First-principles data

Bi<sub>4</sub>InSe<sub>7</sub> (P-3m1) was studied in r²SCAN+rVV10, where its degree of current spin polarization (negative when minority-spin dominated) equals 0.00 %, its v<sub>F</sub> (rms) equals 1.87 10⁵ m/s, its lowest intraband plasma frequency over all polarization directions equals 0.62 eV, its ρλ equals 43.7 10⁻¹⁶ Ω m², its ρλ along the best axis equals 31.8 10⁻¹⁶ Ω m² and its resistivity × electron MFP, worst axis equals 174.5 10⁻¹⁶ Ω m².
Ta2Pd (Fmmm) was studied in r2SCAN, where its degree of current spin polarization (negative when minority-spin dominated) equals 0.00 %, its lowest intraband plasma frequency over all polarization directions equals 4.92 eV, its plasma frequency maximized over polarization directions equals 6.93 eV, its ρλ equals 8.4 10⁻¹⁶ Ω m², its ρλ along the best axis equals 5.4 10⁻¹⁶ Ω m² and its resistivity × electron MFP, worst axis equals 12.1 10⁻¹⁶ Ω m².
Within r2SCAN, HfZr2O (Pnna) is found to have a degree of current spin polarization (negative when minority-spin dominated) of 0.00 %, a lowest intraband plasma frequency over all polarization directions of 1.46 eV, a plasma frequency maximized over polarization directions of 4.29 eV, a ρλ of 22.8 10⁻¹⁶ Ω m², a ρλ along the best axis of 10.6 10⁻¹⁶ Ω m² and a resistivity × electron MFP, worst axis of 69.1 10⁻¹⁶ Ω m².
Within r2SCAN, Hf<sub>3</sub>Te<sub>2</sub> (I4/mmm) is found to have a degree of current spin polarization (negative when minority-spin dominated) of 0.00 %, a lowest intraband plasma frequency over all polarization directions of 1.42 eV, a plasma frequency maximized over polarization directions of 3.62 eV, a ρλ of 25.6 10⁻¹⁶ Ω m², a ρλ along the best axis of 18.5 10⁻¹⁶ Ω m² and a resistivity × electron MFP, worst axis of 111.7 10⁻¹⁶ Ω m².
Sr4In3Ge (Amm2) was studied in r2SCAN, where its degree of current spin polarization (negative when minority-spin dominated) equals 0.00 %, its lowest intraband plasma frequency over all polarization directions equals 0.28 eV, its plasma frequency maximized over polarization directions equals 0.67 eV, its ρλ equals 489.2 10⁻¹⁶ Ω m², its ρλ along the best axis equals 326.3 10⁻¹⁶ Ω m² and its resistivity × electron MFP, worst axis equals 921.8 10⁻¹⁶ Ω m².
Within r2SCAN, Ca4PdAu (C2/c) is found to have a degree of current spin polarization (negative when minority-spin dominated) of 0.00 %, a lowest intraband plasma frequency over all polarization directions of 2.49 eV, a plasma frequency maximized over polarization directions of 3.54 eV, a ρλ of 26.5 10⁻¹⁶ Ω m², a ρλ along the best axis of 18.9 10⁻¹⁶ Ω m² and a resistivity × electron MFP, worst axis of 34.2 10⁻¹⁶ Ω m².
Within r2SCAN, B<sub>3</sub>Mo (R-3m) is found to have a degree of current spin polarization (negative when minority-spin dominated) of 0.00 %, a lowest intraband plasma frequency over all polarization directions of 2.95 eV, a plasma frequency maximized over polarization directions of 3.01 eV, a ρλ of 31.4 10⁻¹⁶ Ω m², a ρλ along the best axis of 30.5 10⁻¹⁶ Ω m² and a resistivity × electron MFP, worst axis of 33.3 10⁻¹⁶ Ω m².
Hf<sub>4</sub>N<sub>4</sub>Y (I4/m) was studied in r2SCAN, where its degree of current spin polarization (negative when minority-spin dominated) equals 0.00 %, its lowest intraband plasma frequency over all polarization directions equals 3.99 eV, its plasma frequency maximized over polarization directions equals 4.70 eV, its ρλ equals 16.9 10⁻¹⁶ Ω m², its ρλ along the best axis equals 15.2 10⁻¹⁶ Ω m² and its resistivity × electron MFP, worst axis equals 17.9 10⁻¹⁶ Ω m².
Within r2SCAN, HfMo<sub>2</sub> (Fd-3m) is found to have a degree of current spin polarization (negative when minority-spin dominated) of 0.00 %, a lowest intraband plasma frequency over all polarization directions of 5.13 eV, a plasma frequency maximized over polarization directions of 5.13 eV, a ρλ of 12.1 10⁻¹⁶ Ω m², a ρλ along the best axis of 12.1 10⁻¹⁶ Ω m² and a resistivity × electron MFP, worst axis of 12.1 10⁻¹⁶ Ω m².
Within r²SCAN+rVV10, Bi<sub>2</sub>La<sub>2</sub>Rh<sub>3</sub> (I2<sub>1</sub>3) is found to have a degree of current spin polarization (negative when minority-spin dominated) of 0.00 %, a v<sub>F</sub> (rms) of 2.31 10⁵ m/s, a lowest intraband plasma frequency over all polarization directions of 1.50 eV, a ρλ of 56.9 10⁻¹⁶ Ω m², a ρλ along the best axis of 56.9 10⁻¹⁶ Ω m² and a resistivity × electron MFP, worst axis of 56.9 10⁻¹⁶ Ω m².
Within r²SCAN+rVV10, Cs3Te2Se2 (P-1) is found to have a degree of current spin polarization (negative when minority-spin dominated) of 0.00 %, a v<sub>F</sub> (rms) of 3.12 10⁵ m/s, a lowest intraband plasma frequency over all polarization directions of 0.47 eV, a ρλ of 50.1 10⁻¹⁶ Ω m², a ρλ along the best axis of 19.4 10⁻¹⁶ Ω m² and a resistivity × electron MFP, worst axis of 279.9 10⁻¹⁶ Ω m².
Within r2SCAN, CGaMo<sub>2</sub> MAX phase (P6<sub>3</sub>/mmc) is found to have a degree of current spin polarization (negative when minority-spin dominated) of 0.00 %, a lowest intraband plasma frequency over all polarization directions of 3.82 eV, a plasma frequency maximized over polarization directions of 5.85 eV, a ρλ of 9.3 10⁻¹⁶ Ω m², a ρλ along the best axis of 7.7 10⁻¹⁶ Ω m² and a resistivity × electron MFP, worst axis of 16.2 10⁻¹⁶ Ω m².
LiSn4Se5 (I4/m) was studied in r2SCAN, where its degree of current spin polarization (negative when minority-spin dominated) equals 0.00 %, its lowest intraband plasma frequency over all polarization directions equals 2.82 eV, its plasma frequency maximized over polarization directions equals 4.06 eV, its ρλ equals 28.0 10⁻¹⁶ Ω m², its ρλ along the best axis equals 18.8 10⁻¹⁶ Ω m² and its resistivity × electron MFP, worst axis equals 37.0 10⁻¹⁶ Ω m².
B2 IrAl (Pm-3m) was studied in r2SCAN, where its degree of current spin polarization (negative when minority-spin dominated) equals 0.00 %, its lowest intraband plasma frequency over all polarization directions equals 4.38 eV, its plasma frequency maximized over polarization directions equals 4.38 eV, its ρλ equals 23.9 10⁻¹⁶ Ω m², its ρλ along the best axis equals 23.9 10⁻¹⁶ Ω m² and its resistivity × electron MFP, worst axis equals 23.9 10⁻¹⁶ Ω m².
Within r²SCAN+rVV10, Hf<sub>2</sub>Te<sub>3</sub> (R-3) is found to have a degree of current spin polarization (negative when minority-spin dominated) of 0.00 %, a v<sub>F</sub> (rms) of 4.59 10⁵ m/s, a lowest intraband plasma frequency over all polarization directions of 0.78 eV, a ρλ of 32.0 10⁻¹⁶ Ω m², a ρλ along the best axis of 22.1 10⁻¹⁶ Ω m² and a resistivity × electron MFP, worst axis of 300.2 10⁻¹⁶ Ω m².
BrMo<sub>3</sub>S<sub>3</sub> (R-3) was studied in r²SCAN+rVV10, where its degree of current spin polarization (negative when minority-spin dominated) equals 0.00 %, its v<sub>F</sub> (rms) equals 1.91 10⁵ m/s, its lowest intraband plasma frequency over all polarization directions equals 1.46 eV, its ρλ equals 39.4 10⁻¹⁶ Ω m², its ρλ along the best axis equals 36.5 10⁻¹⁶ Ω m² and its resistivity × electron MFP, worst axis equals 46.9 10⁻¹⁶ Ω m².